Simulation summary

## heavily doped SiGe (F-43m) with 1.56% substitution of Ge by S ([S] = 3.7×10²⁰ cm⁻³), ordered alloy, periodic array of neutral dopants, at the undoped r2SCAN lattice, a competing form, site symmetry 3m
DFT-r2SCAN results
remark: not checked against measurements
energy relative to the preferred configuration with -43m site symmetry: 0.01 eV
⟨d_NN⟩ around S: 2.484 Å
shortest S nearest-neighbor distance: 2.351 Å
longest bond distance from S to its first coordination shell: 2.885 Å
displacement Δr of S relative to the host lattice site: 0.27 Å
total spin moment per impurity: 0.63 Bohr magnetons

## hydroxylated (1̄11) surface of monoclinic HfO₂ with 2.3 terminal and 2.3 bridging OH groups per nm², O atom (bonded to C, and to 2 Hf of the surface) of intact adsorbed Cr(CO)6, coverage 0.76 per nm²
r²SCAN ΔSCF on r²SCAN+rVV10 geometries results
remark: its lab check passed, but had no case like this; a bond of the surface opens
initial-state contribution to the O 1s core-level shift relative to the substrate peak: 1.06 eV

## (101̄4) surface of CoCl₂ with one extra CoCl₂ unit, reaction Co* + 2 Cl* + 2 THF(g) → CoCl2(THF)2(g) at the added Co atom (originally bonded to 4 Cl), 1.49 nm² cell
rev-vdW-DF2//r²SCAN+rVV10 results
remark: not checked against measurements; its electronic state is in doubt
overall reaction energy, normalized per atom removed: -0.44 eV

## the reaction Si2H6* → SiH3SiH2* + H* on Si-terminated tetragonal MoSi2(112) precovered with 1.8 C6H6 per nm², 1.65 nm² cell
optB88-vdW//rev-vdW-DF2 results
remark: not checked against measurements; an adsorbed state may be short-lived
reaction energy with each species adsorbed separately: -0.72 eV

## zinc-blende GeSi, Co on the Si site, ordered model, neutral, 1 unpaired electron
PBEsol (partly with r²SCAN force constants) + T-matrix and Boltzmann transport results
remark: the same calculation in r2SCAN missed its lab check; leaves out scattering by the defect's spin or reorientation; rough, as it's largely extrapolated to long waves; rough, as its electronic state depends on the k-points; the real, disordered material conducts heat much less well
lattice thermal conductivity at 300 K for a defect concentration of 1 × 10²¹ cm⁻³: 10.4 W/(m K)

## cubic BAs (#216), C-H pair (C_As–Hᵢ), charge 0, C3v symmetry, local vibrational mode: the highest of 9, mainly a stretch of C-H
DFT-r2SCAN results
remark: rough, as the stretch pulls hard on its neighbours
harmonic frequency: 1845 1/cm
vibrational wavenumber in the harmonic approximation using a cell with 64 sites and a single k point: 1891 1/cm
harmonic LVM frequency ω after D-for-H substitution at the defect: 1322 1/cm

## amorphous indium gallium zinc oxide with an atomic ratio of In:Ga:Zn = 1:4:1, O atom (neighbours Ga at 1.82 Å (which has 4 O), Ga at 1.87 Å (5 O), Ga at 2.03 Å (5 O); 2.81 Å from the defect) at an O vacancy (charge 0; the missing O was bonded to 1 In and 2 Ga; nearest metals Ga at 1.8 Å, In at 1.8 Å, Ga at 2.6 Å, Ga at 3.3 Å and Ga at 3.3 Å)
r²SCAN with half a core hole results
remark: such values missed their lab check; a learned potential made the glass
ΔE_onset (O K-edge XAS, relative to the same atom without the defect): -0.13 eV
O K-edge absorption centroid shift relative to the same atom without the defect: 0.00 eV

## the third intermediate in the aqueous cleavage of the Si-O bond of SiF3-OZr(OH)3 (a cluster model of a silicate of Zr) by OH⁻, 3 further explicit waters, etchant at 1 mol/L, associative path; at this point: adduct
ωB97M-V/SMD//B3LYP-D4 results
Wiberg bond index (WBI) for the Si-O bond to the departing group: 0.45
central Si atomic charge (IAO): 1.93 e
intrinsic atomic orbital (IAO) charge of the departing oxygen: -0.83 e

## AlCl3 adsorbed on Al/Cu-terminated η2-CuAl(001) (axes b < c < a)
detailed balance with unit sticking on optB88-vdW//rev-vdW-DF2 results
remark: the same calculation in rev-vdW-DF2 missed its lab check on binding energies
log10 of the desorption rate constant in s⁻¹ at 200 °C: -7.0
log10 of the desorption rate constant in s⁻¹ at 300 °C: -3.0
log10 of the desorption rate constant in s⁻¹ at 400 °C: -0.2

## reaction Ti(CH3)Cl3* → Ti(CH2)Cl3* + H* on Al-terminated γ-TiAl(110) precovered with 8.8 H per nm², 1.37 nm² cell
harmonic transition-state theory on RPBE//rev-vdW-DF2 results
remark: may be too fast, as any rise to the separated fragments isn't counted
log10 of the rate constant of the forward reaction in s⁻¹ at 200 °C: 0.6
log10 of the rate constant of the forward reaction in s⁻¹ at 300 °C: 2.8
log10 of the rate constant of the forward reaction in s⁻¹ at 400 °C: 4.3
log10(s_r) at 300 °C, with s_r the reactive sticking coefficient without blocking by the layer: -4.7

## O_i near the a-HfO₂/a-InGaZn₄O₇ interface, 4.0 Å into the amorphous InGaZn4O7 from interface 2, bonded to 1 O at charge +2, bonded to 4 Zn at charge -2
DFT-HSE06 results
remark: one site in one model
total spin magnetization in charge state +2: 2 Bohr magnetons
shortest bond length of the O atom, to O, charge state +2: 1.198 Å
q_IAO(O), charge state +2: 0.05 e
largest Hirshfeld-projected spin on any one atom, an O atom, charge state +2: 0.96 Bohr magnetons

## interstitial Fe impurity in carbon-doped silicon oxide (SiCOH) with 2 CH3 per 3 Si, charge +1, mean over cells
DD-PBE0 on r²SCAN geometries results
remark: not checked against measurements; the glass is a bond-switching model
migration barrier over 10 Å from the lowest-energy site: 0.86 eV

## gaseous B(CF3), name: (trifluoromethyl)boron
G0W0@ωB97X-D3(BJ)//ωB97X-D3(BJ) results
ionisation energy of occupied level 1, counted from the highest, degenerate levels grouped: 10.5 eV
ionisation energy of occupied level 2, counted from the highest, degenerate levels grouped: 15.4 eV
ionisation energy of occupied level 3, counted from the highest, degenerate levels grouped: 15.9 eV
ionisation energy of occupied level 4, counted from the highest, degenerate levels grouped: 16.5 eV
ionisation energy of occupied level 5, counted from the highest, degenerate levels grouped: 17.5 eV

## gaseous LaH(OEt)2, name: diethoxohydridolanthanum
ωB97M-V//ωB97X-D3(BJ) results
remark: not checked against measurements
ionization energy without geometry relaxation: 8.29 eV
adiabatic IE with rearrangement upon ionization: 6.85 eV
electron affinity at the fixed neutral geometry: 0.36 eV
adiabatic EA: 0.43 eV
vertical detachment energy of the anion: 0.54 eV

## Ge(111):H (1 H per top Ge), etch step (*Ge)GeH2(OH) + HF(g) → *GeH + GeH2F(OH)(g) (HF breaking the last Ge-Ge back bond), 1.25 nm² cell
r²SCAN+rVV10 results
Ge-F distance at the transition state (a bond that the reaction forms): 2.08 Å
Ge-H distance at the transition state (a bond that the reaction forms): 1.76 Å
scissile F–H bond length in the transition structure: 1.32 Å
TS bond distance of the Ge–Ge bond cleaved in the reaction: 2.89 Å
lower bound for the imaginary wavenumber at the transition state: 905 1/cm

## Mo atom inserted into amorphous Hf₂Si₂O₅N₂, Fermi level at mid-gap
DD-PBE0 on r²SCAN geometries results
remark: not checked against measurements; a learned potential made the glass
most stable charge state: 2 e

## Si vacancy near the interface of pseudomorphic Si₀.₅Ge₀.₅ on Si(001), 7.5 Å into the Si from interface 1, at a site bonded to 4 Si
HISS results
remark: one site in one model; shallow levels aren't counted
equilibrium charge state with E_F = E_VBM of Si₀.₅Ge₀.₅: 0.00 e
lowest-energy charge state with the Fermi level at the Si₀.₅Ge₀.₅ CBM: -2 e

## orthorhombic Sb₂Se₃, Br on the Se site, on the 4c site with 3 Sb neighbours at a mean 2.76 Å
DFT-HSE06 results
nearest-neighbour distance d_NN of Br (neighbour: Sb), charge +1: 2.89 Å
off-center displacement of Br (charge state +1): 0.11 Å
nearest-neighbour distance d_NN of Br (neighbour: Sb), charge -1: 2.85 Å
off-center displacement of Br (charge state -1): 0.14 Å

## unmodified ZrO₂(001) in the monoclinic phase, ordered monolayer of the phosphonic acid C10H6F17O3P (R-PO(OH)2 → RPO3H* + H*, R = 1H,1H,2H,2H-perfluorodecyl, H* on a surface anion), 3.73 molecules per nm², 1 per cell
rev-vdW-DF2 results
remark: this kind of calculation missed its lab check; such changes were mostly too negative; the surface may rebuild to a lower form
vacuum level shift ΔE_vac on coating, excluding band bending: 0.42 eV

## Sb at an Ni site in a-Ni₆₀Nb₄₀, mean over sites
PBEsol on r²SCAN geometries results
remark: not checked against measurements; a learned potential made the glass; only 2 sites gave a value; sites were chosen for an easy hop of the host's atom
E_bind to an adjacent Ni vacancy (> 0 for attraction): 0.46 eV
jump barrier into an adjacent nickel vacancy: 0.12 eV

## 3C-SiC, Ta interstitial, charge +3
r²SCAN + T-matrix results
remark: not checked against measurements; the defect's scattering is probably a little low; a charged defect's resonance can depend on the cell's size
lowest resonant phonon-scattering frequency, sharp or broad, from the scattering phase shifts: 2.9 THz

## Mo(110), with half a layer of O in threefold hollows (2×1), C atom (bonded to 3 H and N; one of 8 alike) of intact adsorbed Zr(NMe2)4, coverage 0.89 per nm²
PBEsol ΔSCF on r²SCAN+rVV10 geometries results
remark: not checked against measurements; partly dissociated, with a bond stretched by over 18%
core-level C 1s binding-energy shift (relative to C bonded to 3 H and N in gaseous Zr(NMe2)4, a mean over 8 such atoms, after adding the adsorbate-free surface's work function): -0.51 eV

## N vacancy near the SiO₂/polar-GaN interfaces, 5.9 Å into the GaN from interface 2, the N face, (000-1), of GaN against SiO2, at a site bonded to 4 Ga
DFT-HSE06 results
remark: one site in one model; this method missed its lab check
Fermi level position above the GaN VBM where the stable charge state changes between +1 and 0: 2.96 eV
CTL (+1/0) depth below the GaN CBM: 0.25 eV
thermodynamic transition level ε(+1/0) relative to the valence band maximum of amorphous SiO₂: 4.03 eV
trap level (+1/0) below E_C of a-SiO₂: 3.44 eV
Fermi level position above the GaN VBM where the stable charge state changes between 0 and -1: 3.02 eV
CTL (0/-1) depth below the GaN CBM: 0.19 eV

## HfB₂ (#191), Ni on the B site, rich limits set by the pure elements or spontaneous vacancies, ignoring other compounds
optB86b-vdW on r²SCAN geometries results
remark: not checked against measurements; may not be converged with the cell's size
dissolution energy of Ni from bulk Ni (Hf-rich): 0.33 eV
dissolution energy of Ni from bulk Ni (B-rich): 1.89 eV